Computed values

crystal	case	method	remark	log10 of the rate of crossing the barrier in s⁻¹ (from the gas at 1 Torr, per free site, 25 °C)	log10 of the rate of crossing the barrier in s⁻¹ (from the gas at 1 Torr, per free site, 250 °C)	log10 of the rate of crossing the barrier in s⁻¹ (from the gas at 1 Torr, per free site, 600 °C)	log10 of the rate constant of crossing the barrier in s⁻¹ (from the adsorbed state, 25 °C)	log10 of the rate constant of crossing the barrier in s⁻¹ (from the adsorbed state, 250 °C)
H-terminated Si(111) with one H per top-layer Si atom	etch step (*Si)2SiCl2 + HCl(g) → (*Si)SiCl3 + *SiH (HCl breaking the Si-Si back bond; once the site has reacted with 1 HCl), 1.15 nm² cell	transition-state theory on rev-vdW-DF2//r²SCAN+rVV10	r2SCAN+rVV10 missed its lab check on barriers	-20.7	-10.6	-5.1	-14.6	-3.3